| Crystal | Symmetry | Case | Method | Remark | Typical Rh–Rh nearest-neighbor distance [Å] | Typical interatomic distance from rhodium to the closest nickel atom [Å] | Typical interatomic distance from rhodium to the closest silicon atom [Å] | Typical Ni–Ni nearest-neighbor distance [Å] | Typical interatomic distance from nickel to the closest silicon atom [Å] | Typical Si–Si nearest-neighbor distance [Å] |
|---|---|---|---|---|---|---|---|---|---|---|
| NiSi | Pnma | randomly placed Rh atoms on Ni sites, 12.0 per 100 lattice sites, or 24% of the Ni sites | DFT (PBEsol) | a cell changed shape, which a film might not allow | 2.83 | 2.72 | 2.34 | 2.68 | 2.29 | 2.62 |